Simulation summary

| compound | space group | case | functional | remark | result |
|---|---|---|---|---|---|
| ordered In0.8Al0.2As0.6Sb0.4 | No. 8 | - | HSEsol+SOC | - | theoretical band gap 0.2 eV |
| In3SbP2As2 | No. 38 | - | DFT (PBEsol) | - | density of states within about 0.2 eV of the Fermi level 0.280 states/eV per atom |
| Zn2LaAs2 | P-3m1 | - | r²SCAN+SOC | - | volume 22 Å³/atom |
| YCuAl5 | No. 123 | - | WC | - | theoretical band gap 0.0 eV |
| Ga2SbSe | No. 166 | - | PET-OMat-S (machine-learned potential) | - | elastic constant C44 20.07 GPa; Poisson's ratio (Hill average) 0.364; longitudinal speed of sound in a polycrystal 3.470 km/s; transverse speed of sound in a polycrystal 1.603 km/s; elastic Debye temperature 189.3 K |
| WFe2 | No. 227 | - | DFT (PBEsol) | - | volume 12 Å³/atom |
| Ag2NaInBr4 | No. 10 | - | HSE06 hybrid DFT | - | theoretical band gap 2.3 eV |
| ordered SrPb2Sb1.5As0.5 | No. 8 | - | r2SCAN meta-GGA | - | formation energy -0.6 eV/atom |
| Cd2Zn3SSe4 | R3m | -3% biaxial strain in the (11-20) plane | HISS | - | volume 23 Å³/atom |
| BiSAt | No. 11 | +3% uniaxial strain along [100] | HSE06+D3(BJ) | - | volume 34 Å³/atom |
| ZnSiSe3 | R-3 | - | DFT-LDA | doubtful: it relaxed to a cell whose proportions differ from the given one's by over 8% | volume 20 Å³/atom |
| ZrHfAlC | No. 164 | - | MACE-MPA-0 (machine-learned potential) | - | lowest optical phonon at the zone centre (negative if imaginary) 59.67 cm⁻¹ |
| MoAl2Cu | No. 123 | - | HSE06 hybrid DFT | - | density of states within about 0.2 eV of the Fermi level 0.453 states/eV per atom |
| Ti3Mo2Co | P4/mmm | - | PET-OMat-S (machine-learned potential) | - | bulk modulus 167 GPa |
| ordered Cs0.5K0.5NaS | No. 99 | - | PET-OMat-S (machine-learned potential) | - | elastic constant C44 7.97 GPa; Poisson's ratio (Hill average) 0.298; longitudinal speed of sound in a polycrystal 3.527 km/s; transverse speed of sound in a polycrystal 1.892 km/s; elastic Debye temperature 204.4 K |
| Ag2Cu2TiTe4 | No. 121 | -1.5% biaxial strain in the (001) plane | DFT (PBEsol) | - | theoretical smallest direct gap 1.033 eV |